r2SCAN0 predicts that Na2SO3 in P-3 has a theoretical energy gap of 7.56 eV. r2SCAN with its own U and V predicts that Ba2V4Te3O18 in C2/c (on the r2SCAN structure) has a theoretical energy gap of 4.04 eV.